DFT results

Task: estimate the DFT-r2SCAN result for silver aluminum telluride (No. 38).
Answer: density 5.197 g/cm³, mean distance to the nearest neighbour 2.649 Å, lattice constant a 8.912 Å, lattice constant b 8.847 Å and lattice constant c 12.64 Å

Q: What does DFT-PBEsol give for Nb3WCo2Ge3 (Amm2)?
A: The density is 10.15 g/cm³, the mean distance to the nearest neighbour is 2.464 Å, the lattice constant a is 3.605 Å, the lattice constant b is 11.04 Å, the lattice constant c is 6.563 Å and the mean distance from the Nb site to its 11 nearest neighbours is 2.801 Å.

Q: What does DFT-r2SCAN give for Ni4 Si3 Sr2 (No. 119)?
A: The density is 5.186 g/cm³, the mean distance to the nearest neighbour is 2.517 Å, the lattice constant a is 4.060 Å, the lattice constant c is 19.20 Å and the mean distance from the Ni site to its first shell of neighbours is 2.373 Å.

Task: estimate the DFT-r2SCAN result for Sn4Zn4Se7Te (P3m1).
Answer: density 4.849 g/cm³, mean distance to the nearest neighbour 2.594 Å, lattice constant a 4.018 Å, lattice constant c 34.71 Å and mean distance from the Sn site to its 4 nearest neighbours 3.052 Å

Task: estimate the DFT-r2SCAN result for iridium (biaxially strained by -1.5% in the (110) plane).
Answer: density 22.80 g/cm³, mean distance to the nearest neighbour 2.683 Å, shortest distance from Ir to its first shell of neighbours 2.683 Å, longest distance from Ir to its first shell of neighbours 2.750 Å and strain normal to the (110) plane 0.955 %
In the lab, unstrained Ir (Fm-3m) shows a density of 22.4 g/cm³ (from specific gravity).

Q: What does DFT-PBEsol give for Cr1 Rb1 Se2 (No. 166)?
A: The density is 5.138 g/cm³, the mean distance to the nearest neighbour is 2.747 Å, the lattice constant a is 3.822 Å, the lattice constant c is 22.65 Å and the mean distance from the Rb site to its 12 nearest neighbours is 3.574 Å.

Task: estimate the DFT-PBEsol result for NiCoAl2 (P4/mmm).
Answer: density 6.180 g/cm³, mean distance to the nearest neighbour 2.465 Å, lattice constant a 4.033 Å, lattice constant c 2.835 Å and mean distance from the Ni site to its 8 nearest neighbours 2.465 Å

Task: estimate the DFT-r2SCAN result for HfIrAu (Cmcm).
Answer: density 17.79 g/cm³, mean distance to the nearest neighbour 2.723 Å, lattice constant a 4.437 Å, lattice constant c 5.371 Å and mean distance from the Au site to its 12 nearest neighbours 2.928 Å